Computed values

| Formula | Symmetry | Functional | Modulus of elasticity in shear [GPa] | Young's modulus E [GPa] | Poisson's ratio σ | Density ρ [g/cc] | Incompressibility K [GPa] | Universal anisotropy index A^U |
|---|---|---|---|---|---|---|---|---|
| K2SmP2S7 | C2 | r²SCAN+rVV10 | 7.1 | 18.9 | 0.33 | 2.73 | 15.2 | 15 |
| CaLaCrWO6 | Pc | r²SCAN+U | 71.0 | 189 | 0.33 | 7.06 | 187 | 0.94 |
| Ge2TaNbS4 | P-6m2 | r2SCAN | 39.3 | 101 | 0.28 | 5.80 | 76.9 | 2.6 |
| La2GaGe | Amm2 | r2SCAN | 39.7 | 97.5 | 0.23 | 6.32 | 59.3 | 0.36 |